formula	symmetry	case	functional	remark	substitutional energy [eV]
Zr3InN2	P63/mmc	S substituting for N, 1 in 12	PET-MAD-S 1.6 (machine-learned potential)	-	1.50
Zn3V2O8	Cmce	Ir-on-Zn substitution (Ir_Zn) (site 2 of 2), 1 in 6	mBEEF	doubtful: it includes the strain energy of another functional's geometry	4.08
La2Ru3CoGa4	C222	Cu-on-Ru substitution (Cu_Ru) (site 2 of 3), 1 in 9	r²SCAN+SOC	doubtful: it includes the strain energy of another functional's geometry	-0.15
CuCd6InO8	P-42m	Zn-on-Cd substitution (Zn_Cd) (site 3 of 3), 1 in 12	DFT (r2SCAN)	-	-0.94
Ti2TaRu4Al	R3m	Sc-on-Ta substitution (Sc_Ta), 1 in 4	DFT (r2SCAN)	-	0.18
Mg3IrGa3Ge2	P31m	Al-on-Ge substitution (Al_Ge), 1 in 6	DFT (r2SCAN)	-	0.59
Sr2Bi2O5	P2_1/c	Cd-on-Bi substitution (Cd_Bi), 1 in 8	PET-MAD-S 1.6 (machine-learned potential)	-	1.60
Pb3SnO6	R-3	As substituting for Sn, 1 in 4	DFT (r2SCAN)	doubtful	1.87
Ag2HPO4	P3_112	Hg-on-Ag substitution (Hg_Ag) (5-fold site), 1 in 6	MACE-MPA-0 (machine-learned potential)	-	0.10
Y8BTe4Se3	R-3m	P-on-Te substitution (P_Te) (site 1 of 2), 1 in 8	hybrid DFT (HSE06)	-	0.95
Nb3S4	P63/m	As substituting for Nb, 1 in 12	DFT (PBEsol)	-	3.73
hexagonal CrSi2	-	Nb-on-Si substitution (Nb_Si), 1 in 18	SCAN+rVV10	doubtful: it includes the strain energy of another functional's geometry	2.30